First-principles data

Compound & Symmetry & System & Method & Result \\
\hline
Pt₂NCl & P4₂ & +0.5% biaxial strain in the (001) plane & PET-OMat-S (machine-learned potential) & energy relative to the unstrained cell 0.402 meV/atom; mean in-plane stress, positive in tension 0.588 GPa \\
ordered Ge₀.₇₅Si₀.₂₅O₂ & P2/m & +0.8% uniaxial strain along [001] & DFT-PBE & energy relative to the unstrained cell 0.307 meV/atom; uniaxial stress, positive in tension 1.575 GPa \\
Pb₃S₂Se & P3̄m1 & +1.5% uniaxial strain along [0001], other dimensions held & DFT-PBE & energy relative to the unstrained cell 1.334 meV/atom; uniaxial stress, positive in tension 1.124 GPa \\
NiPd₂Co & P4/mmm & +3% biaxial strain in the (110) plane & MACE-MPA-0 (machine-learned potential) & energy relative to the unstrained cell 22.09 meV/atom; mean in-plane stress, positive in tension 8.403 GPa \\
TiHfSr₂O₆ & P4/mmm & +1.5% biaxial strain in the (001) plane & MACE-MPA-0 (machine-learned potential) & energy relative to the unstrained cell 6.404 meV/atom; mean in-plane stress, positive in tension 5.010 GPa \\
Zn₃MgS₃Te & P3m1 & +3% uniaxial strain along [11-20], other dimensions held & DFT-PBEsol & energy relative to the unstrained cell 5.875 meV/atom; uniaxial stress, positive in tension 2.771 GPa \\
ordered Sn₀.₅Ge₀.₅O₂ & P2/c & -1% biaxial strain in the (001) plane & WC & energy relative to the unstrained cell 2.235 meV/atom; mean in-plane stress, positive in tension -3.435 GPa \\
ZnMnO₂ & P3m1 & -3% biaxial strain in the (0001) plane & SevenNet-l3i5 (machine-learned potential) & energy relative to the unstrained cell 9.869 meV/atom; mean in-plane stress, positive in tension -4.118 GPa \\
zinc-blende InP & F-43m & +1.5% uniaxial strain along [110], other dimensions held & Vashishta (force field) & energy relative to the unstrained cell 2.026 meV/atom; uniaxial stress, positive in tension 1.690 GPa \\
MoS₂ & - & two-dimensional (2D) nanosheet, -0.5% biaxial strain in its plane & MACE-MPA-0+D3(BJ) (machine-learned potential) & energy relative to the unstrained cell 0.712 meV/atom; mean in-plane stress, positive in tension -0.759 N/m \\
ordered Cd₀.₅Hg₀.₅S & Pmm2 & -2% biaxial strain in the (100) plane & PET-OMat-S (machine-learned potential) & energy relative to the unstrained cell 5.432 meV/atom; mean in-plane stress, positive in tension -1.653 GPa \\
V₃Li₃S₅Se & Cm & -0.75% biaxial strain in the (001) plane & PET-OMAD-S (machine-learned potential) & energy relative to the unstrained cell 0.789 meV/atom; mean in-plane stress, positive in tension -1.180 GPa \\
Al₃NO₃ & R3̄m & +1% uniaxial strain along [0001] & DFT-PBE & energy relative to the unstrained cell 1.269 meV/atom; uniaxial stress, positive in tension 4.367 GPa \\
Mo4S3Te5 & Pm & -1.5% biaxial strain in the (001) plane & PBE+D3(BJ) & energy relative to the unstrained cell 6.298 meV/atom; mean in-plane stress, positive in tension -2.983 GPa \\
GaAl₂InO₆ & R3 & +3% biaxial strain in the (0001) plane & PET-OMAD-S+D3(BJ) (machine-learned potential) & energy relative to the unstrained cell 24.14 meV/atom; mean in-plane stress, positive in tension 13.11 GPa \\
Fe2Ni & P-3m1 & +1.5% biaxial strain in the (10-10) plane, other dimensions held & MEAM (force field) & energy relative to the unstrained cell 6.374 meV/atom; mean in-plane stress, positive in tension 5.639 GPa \\
Cs₄HFBr₂ & Cmmm & -2.4% biaxial strain in the (010) plane & CHGNet 0.3.0+D3(BJ) (machine-learned potential) & energy relative to the unstrained cell 3.897 meV/atom; mean in-plane stress, positive in tension -0.748 GPa \\
ZrI₄ & P4̄3m & +2% biaxial strain in the (001) plane, other dimensions held & rev-vdW-DF2 & energy relative to the unstrained cell 1.541 meV/atom; mean in-plane stress, positive in tension 0.260 GPa \\
Fe3CoNi2 & C2/m & +1% uniaxial strain along [001] & PET-OMat-S (machine-learned potential) & energy relative to the unstrained cell 0.696 meV/atom; uniaxial stress, positive in tension 1.890 GPa \\
Sr2LaRuO6 & R-3 & +3% biaxial strain in the (11-20) plane, other dimensions held & MACE-MPA-0 (machine-learned potential) & energy relative to the unstrained cell 19.83 meV/atom; mean in-plane stress, positive in tension 6.520 GPa \\
HfTi2Ta3N6 & Pmm2 & +1.5% uniaxial strain along [001], other dimensions held & CHGNet 0.3.0 (machine-learned potential) & energy relative to the unstrained cell 2.132 meV/atom; uniaxial stress, positive in tension 4.326 GPa \\
PbAu₂ & Fd3̄m & +1% biaxial strain in the (001) plane & DFT-PBEsol & energy relative to the unstrained cell 1.604 meV/atom; mean in-plane stress, positive in tension 1.225 GPa \\
ordered Ge₀.₅Si₀.₅O₂ & C2 & -1% biaxial strain in the (001) plane & PET-MAD-S 1.6 (machine-learned potential) & energy relative to the unstrained cell 0.723 meV/atom; mean in-plane stress, positive in tension -0.738 GPa \\
Ga₃AsSb₂ & Imm2 & -1.6% uniaxial strain along [100] & DFT-PBE & energy relative to the unstrained cell 1.886 meV/atom; uniaxial stress, positive in tension -1.374 GPa \\
In5P2As3 & R3m & -0.75% biaxial strain in the (11-20) plane & DFT-PBEsol & energy relative to the unstrained cell 1.090 meV/atom; mean in-plane stress, positive in tension -0.853 GPa \\
hcp Ag & - & -0.5% uniaxial strain along [0001] & EAM (force field) & energy relative to the unstrained cell 0.189 meV/atom; uniaxial stress, positive in tension -0.705 GPa \\
molybdomenite (PbSeO₃) & - & +0.8% biaxial strain in the (001) plane & rVV10 & energy relative to the unstrained cell 0.713 meV/atom; mean in-plane stress, positive in tension 0.894 GPa \\
AlGa₃InSb₅ & R3m & -1% biaxial strain in the (0001) plane & revTPSS & energy relative to the unstrained cell 2.092 meV/atom; mean in-plane stress, positive in tension -1.070 GPa \\
Zn2In2O5 & P63/mmc & +1% biaxial strain in the (0001) plane & PBEsol+D3 & energy relative to the unstrained cell 2.355 meV/atom; mean in-plane stress, positive in tension 2.764 GPa \\
ordered Sn₀.₂₅Si₀.₂₅Ge₀.₅ & I4̄2d & +3% biaxial strain in the (001) plane & PET-OMAD-S (machine-learned potential) & energy relative to the unstrained cell 10.97 meV/atom; mean in-plane stress, positive in tension 2.341 GPa \\
TlLuPI & R3m & -3.6% biaxial strain in the (0001) plane & PBE+D3(BJ) & energy relative to the unstrained cell 20.68 meV/atom; mean in-plane stress, positive in tension -3.224 GPa \\
hexagonal La2O3 & P-3m1 & -2% uniaxial strain along [1-100] & DFT-PBE & energy relative to the unstrained cell 1.582 meV/atom; uniaxial stress, positive in tension -1.593 GPa \\